Ce₂TlRb₃Se₆ in #12 | r²SCAN+rVV10 shifted to the HSE06 gap | refractive index at 589 nm (perpendicular to the ab plane) 2.76 | refractive index at 589 nm (along a) 3.33 | refractive index at 589 nm (along b) 3.40
C₁₀H₂₀N₄O₃ in #2 | r²SCAN+rVV10 shifted to the HSE06 gap | refractive index at 589 nm (at 16° from c) 1.57 | refractive index at 589 nm (at 36° from a) 1.65 | refractive index at 589 nm (at 34° from b) 1.68